First-principles data

Crystal	Symmetry	Case	Method	Remark	Result
Ba₂TiO₄	P2₁/c	chromium at the titanium position, in the growth environment that most promotes this defect	r²SCAN with HSE06 band edges	Its formation energy is below zero at every Fermi level, so either the crystal takes up this defect in bulk, or a competing phase that would limit it isn't listed	formation energy E_f of the defect with charge -4 for a Fermi level at the top of the valence band 20.48 eV
Sc₆TeO₁₂	R3̄	scandium vacancy	r²SCAN with HSE06 band edges	further charges may be stable	no. of unpaired e⁻ (charge +3) 2; no. of unpaired e⁻ (charge +2) 1; no. of unpaired e⁻ (charge +1) 0.00; no. of unpaired e⁻ (charge 0) 1; no. of unpaired e⁻ (charge -1) 0.00; no. of unpaired e⁻ (charge -3) 0.00
Ru0.5Ir0.5O2	P42/mnm	random alloy	DFT-r2SCAN	-	mean Ru–O NN distance 1.97 angstrom; mean Ir–O NN distance 1.98 angstrom
Sr₆IrZn	C2/m	-	r²SCAN+rVV10	-	calculated E_g (with SOC) 0.00 eV
Ce₃Al₂I₂ (001) surface	C2/m	terminated by I over I and Ce	r²SCAN+rVV10	-	surface energy 0.33 J m⁻²
wurtzite GaN	P6₃mc	complex formed by scandium at the gallium position and silicon at the gallium position	DFT-HSE06	-	association energy for p-type limit, E_F = E_v (isolated defects minus complex) 0.09 eV; association energy for E_F = E_v + E_g/2 (isolated defects minus complex) 0.10 eV; association energy for n-type limit, E_F = E_c (isolated defects minus complex) 0.09 eV; association energy for neutral defects (isolated defects minus complex) 0.09 eV
Sr(SCN)2	C2/c	N on S's site	r²SCAN with HSE06 band edges	-	charge-state transition level (+/0) referenced to the VBM 0.66 eV; charge-state transition level (+/0) under the CBM 4.35 eV; charge-state transition level (0/-) referenced to the VBM 1.70 eV; charge-state transition level (0/-) under the CBM 3.31 eV
In2GeS4	Pnma	(001) surface, ending in S over S, from the bulk band edges	DFT-HSE06	-	EA 4.84 eV
zinc-blende GeSi	-	tantalum at an interstitial site, in the growth environment that most promotes this defect	r²SCAN with HSE06 band edges	-	formation energy E_f of the defect with charge +3 for a Fermi level at the top of the valence band 4.83 eV; formation energy E_f of the defect with charge +2 for a Fermi level at the top of the valence band 4.15 eV; formation energy E_f of the defect with charge +1 for a Fermi level at the top of the valence band 4.28 eV; formation energy E_f of the defect with charge 0 for a Fermi level at the top of the valence band 4.86 eV; formation energy E_f of the defect with charge -1 for a Fermi level at the top of the valence band 5.80 eV
CdZnTe₂	Cm	lithium at the cadmium position, 2a site (0.24, 0, 0.74), most favorable growth conditions for the defect	r²SCAN+rVV10 with HSE06 band edges	-	defect formation energy E^f for a mid-gap Fermi level -0.06 eV
CuAlS₂	P4̄m2	magnesium at the aluminum position, in the growth environment that most promotes this defect	r²SCAN with HSE06 band edges	further charges may be stable	defect formation energy E^f for a mid-gap Fermi level -0.26 eV
Sr₃GaN₃	P6₃/m	lithium at the strontium position	r²SCAN with HSE06 band edges	-	photoluminescence linewidth at 300 K for recombination of a conduction-band electron with the defect in charge state 0 0.33 eV
NaBe4SbO7	P63mc	(10-10) surface, ending in half a plane of O over NaBeSbO, from the bulk band edges	DFT-r2SCAN	-	EA 2.80 eV
Fe₅Si (101̄0) surface	P3̄m1	terminated by 2 Fe over FeSi	DFT-r2SCAN	-	E_vac − E_F 4.11 eV
CsB₃O₅ (011) surface	P2₁2₁2₁	terminated by O over CsB	DFT-r2SCAN	-	occupied surface-state energy referenced to the valence band top 1.87 eV; tensile surface stress τ averaged over in-plane directions -0.4 N/m
pseudocubic Si₃P₄ (110) surface	P4̄3m	terminated by SiP₂ over P, from the bulk band edges	DFT-r2SCAN	-	ionization potential 5.67 eV
Sr₃CrTi₂O₉ (101̄0) surface	P3̄m1	terminated by half a layer of O over SrTiO	DFT-r2SCAN	-	surface energy 1.22 J m⁻²
SrCr2(P2O7)2	P-1	(-112) surface, ending in O over half a plane of O and O, from the bulk band edges	r²SCAN+U	-	ionization potential 8.04 eV
BaV2O6	C2/m	(010) surface, ending in BaV2O6 over BaV2O6	DFT-r2SCAN	-	outward relaxation of surface Ba atoms relative to the slab center 0.27 angstrom; outward relaxation of surface V atoms relative to the slab center -0.18 angstrom
Mg₂GaSbN₄	Pmn2₁	lithium at the magnesium position, atomic chemical potentials pinned by the products of host decomposition	r²SCAN with HSE06 band edges	further charges may be stable	defect formation energy E^f for a mid-gap Fermi level 1.99 eV
CuInGa₄Se₈ (103) surface	P4̄2m	terminated by Se over Se and Ga	r²SCAN+rVV10	-	outward relaxation of surface Se atoms relative to the slab center 0.08 angstrom
BaLaAuSeS2	Cmcm	N on Se's site	DD-RSH-CAM	-	charge-state transition level (0/-) referenced to the VBM 0.80 eV; charge-state transition level (0/-) under the CBM 1.92 eV
YP₃O₉ (001) surface	P2₁/m	terminated by YO over O and 2 O, from the bulk band edges	DFT-HSE06	-	ionization potential 8.10 eV
Ba₂Sn	Pnma	small electron polaron	DFT-r2SCAN	no self-trapped carrier was found	polaron binding energy 0.00 eV
GaAlSb₂ (100) surface	P4̄m2	terminated by GaSb over AlSb, from the bulk band edges	DFT-HSE06	-	ionization potential 5.02 eV
Sr₃MnSn₂O₉ (101̄2) surface	P3̄m1	terminated by half a layer of O over Sr₃MnSn₂O₃, from the bulk band edges	DFT-HSE06	-	ionization potential 7.48 eV
BaAl₂Si₂O₈ (111̄) surface	C2/c	terminated by AlSi over 2 O, from the bulk band edges	DFT-r2SCAN	-	EA 1.21 eV
Mg₄MnTe₄Se (110) surface	I4̄	terminated by half a layer of Mn over Te	r²SCAN+rVV10	-	surface energy 0.74 J m⁻²
BaGeTeO₆	P6̄c2	oxygen vacancy	r²SCAN with HSE06 band edges	further charges may be stable	charge-state transition level (2+/+) referenced to the VBM 2.16 eV; charge-state transition level (2+/+) under the CBM 2.79 eV; charge-state transition level (+/0) referenced to the VBM 2.33 eV; charge-state transition level (+/0) under the CBM 2.62 eV
NbAsO₄	P1̄	-	DFT-HSE06	-	calculated band gap energy E_g of the free-standing monolayer 4.22 eV
K₂Zr(BO₃)₂	R3̄m	neodymium at the potassium position, in the growth environment that most promotes this defect	r²SCAN with HSE06 band edges	further charges may be stable	defect formation energy E^f for a mid-gap Fermi level -0.41 eV
PtIn₆Ge₂O₉	Fm3̄m	small electron polaron	DFT-r2SCAN	no self-trapped carrier was found	polaron binding energy 0.00 eV